Simulation summary

tetragonal MoPd8 (I4/mmm, tetragonal) / r2SCAN / average DOS within approximately ±0.2 eV of the Fermi level: 0.819 states/eV per atom
tetragonal BaCaZn (P4/nmm, tetragonal), (110) facet, film thickness 10.9 Å / HSE06 / average DOS within approximately ±0.2 eV of the Fermi level: 0.856 states/eV per atom
hexagonal Mg3Y3PdCu2 (P-62m, hexagonal), (10-10) facet, film thickness 6.4 Å / r2SCAN / average DOS within approximately ±0.2 eV of the Fermi level: 0.776 states/eV per atom
hexagonal ScNb2B6 (P6/mmm, hexagonal), (10-10) facet, film thickness 4.6 Å / PBEsol / average DOS within approximately ±0.2 eV of the Fermi level: 0.500 states/eV per atom
YbZnPb, (10-10) film, about 8 Å thick, with Cd for the outermost Zn / TM (remark: doubtful) / average DOS within approximately ±0.2 eV of the Fermi level: 0.573 states/eV per atom
monoclinic Fe2IrRh6 (C2/m, monoclinic), (001) facet, film thickness 19.3 Å / r2SCAN / average DOS within approximately ±0.2 eV of the Fermi level: 1.171 states/eV per atom / spin polarization near E_F: 13.89 % / largest single-site spin moment (m_max): 3.420 Bohr magnetons
rhombohedral MgAu4Zn2Al (R-3m, rhombohedral), (10-10) facet, film thickness 3.9 Å / PBEsol / average DOS within approximately ±0.2 eV of the Fermi level: 0.330 states/eV per atom
trigonal Ag5Cu4 (P31m, trigonal), (10-10) facet, film thickness 4.1 Å / HSE06 (remark: doubtful) / average DOS within approximately ±0.2 eV of the Fermi level: 0.324 states/eV per atom
tetragonal MgTaGe (P4/nmm, tetragonal), (100) facet, film thickness 11.9 Å / LDA / average DOS within approximately ±0.2 eV of the Fermi level: 0.558 states/eV per atom
tetragonal AgCuAl3 (I4mm, tetragonal) / HSE06 / average DOS within approximately ±0.2 eV of the Fermi level: 0.329 states/eV per atom
monoclinic Ta6Nb (C2/m, monoclinic) / PBEsol / average DOS within approximately ±0.2 eV of the Fermi level: 1.337 states/eV per atom
VMo4 (R-3m) / mBEEF / average DOS within approximately ±0.2 eV of the Fermi level: 0.520 states/eV per atom
tetragonal Sr6MgAg (I4/mmm, tetragonal) / SOGGA / average DOS within approximately ±0.2 eV of the Fermi level: 1.081 states/eV per atom
Sr6RhSb2, slab cut parallel to the (10-10) plane, thickness: approx. 8 Å, indexing: ordered cell, substitution: Ca for outermost Sr / HISS+SOC / average DOS within approximately ±0.2 eV of the Fermi level: 0.449 states/eV per atom
rhombohedral IrCo2NiGa4 (R-3m, rhombohedral), (10-10) facet, film thickness 4.7 Å / r2SCAN+rVV10 / average DOS within approximately ±0.2 eV of the Fermi level: 0.445 states/eV per atom / spin polarization near E_F: -18.12 % / largest single-site spin moment (m_max): 1.825 Bohr magnetons
hexagonal YPd2Sn (P63/mmc, hexagonal), (10-10) facet, film thickness 3.9 Å / HISS (remark: doubtful) / average DOS within approximately ±0.2 eV of the Fermi level: 0.330 states/eV per atom
tetragonal Ti4CoCu3 (I4mm, tetragonal), (100) facet, film thickness 10.7 Å / LDA / average DOS within approximately ±0.2 eV of the Fermi level: 0.869 states/eV per atom
orthorhombic Ca2In3 (Fdd2, orthorhombic), (100) facet, film thickness 10.8 Å / PBEsol / average DOS within approximately ±0.2 eV of the Fermi level: 0.661 states/eV per atom
monoclinic Ta5Mo2 (C2/m, monoclinic), (001) facet, film thickness 7.2 Å / HSE06 / average DOS within approximately ±0.2 eV of the Fermi level: 0.791 states/eV per atom
tetragonal LaPd6Te2 (I4mm, tetragonal), (100) facet, film thickness 4.1 Å / r2SCAN / average DOS within approximately ±0.2 eV of the Fermi level: 0.558 states/eV per atom
IrRhNi2Al4 (R-3m), (11-20) surface, 8.3 Å film / HSE06 / average DOS within approximately ±0.2 eV of the Fermi level: 0.262 states/eV per atom
tetragonal CaAuAl (P4/nmm, tetragonal), (100) facet, film thickness 6.4 Å / r2SCAN+SOC / average DOS within approximately ±0.2 eV of the Fermi level: 0.611 states/eV per atom
orthorhombic Ti3MoSi4 (Cmc21, orthorhombic), (010) facet, film thickness 9.9 Å / r2SCAN / average DOS within approximately ±0.2 eV of the Fermi level: 0.679 states/eV per atom
orthorhombic VCr3 (Cmcm, orthorhombic), (001) facet, film thickness 6.0 Å / HSE06 / average DOS within approximately ±0.2 eV of the Fermi level: 0.840 states/eV per atom
NiAuSnSb, slab cut parallel to the (11-20) plane, ca. 10 Å thick, in the ordered crystal's own setting / SG4 / average DOS within approximately ±0.2 eV of the Fermi level: 0.530 states/eV per atom
Ta2NbAsP2, slab cut parallel to the (010) plane, ~15 Å thick ({10-10} of the parent hexagonal lattice), outermost Ta replaced by Mo / HSE06 / average DOS within approximately ±0.2 eV of the Fermi level: 0.338 states/eV per atom
monoclinic GeBiGaTe4 (C2/m, monoclinic), atomically thin sheet, number of layers: 1 / HSE06 / average DOS within approximately ±0.2 eV of the Fermi level: 0.233 states/eV per atom
In3Te (R-3m), (11-20) surface, 6.2 Å film / PBEsol (remark: doubtful) / average DOS within approximately ±0.2 eV of the Fermi level: 0.263 states/eV per atom
tetragonal WFePt2 (I4/mmm, tetragonal), (100) facet, film thickness 7.5 Å / r2SCAN / average DOS within approximately ±0.2 eV of the Fermi level: 0.609 states/eV per atom / spin polarization near E_F: -24.95 % / largest single-site spin moment (m_max): 3.010 Bohr magnetons
RuCuO4, slab cut parallel to the (010) plane, ~9 Å slab cut parallel to {100} of the tetragonal parent structure, with S occupying the outermost O sites / r2SCAN / average DOS within approximately ±0.2 eV of the Fermi level: 0.481 states/eV per atom
monoclinic CrPd3Au (C2/c, monoclinic), (001) facet, film thickness 9.0 Å / PBEsol (remark: not the ground state) / average DOS within approximately ±0.2 eV of the Fermi level: 1.120 states/eV per atom / spin polarization near E_F: 59.55 % / largest single-site spin moment (m_max): 3.450 Bohr magnetons
tetragonal Hf3RuCu2 (P4/mmm, tetragonal) / PBEsol / average DOS within approximately ±0.2 eV of the Fermi level: 0.970 states/eV per atom / shear modulus (VRH average): 55.33 GPa / VRH Young's modulus: 149.0 GPa / C11: 233.2 GPa / C12: 136.3 GPa / C13: 130.4 GPa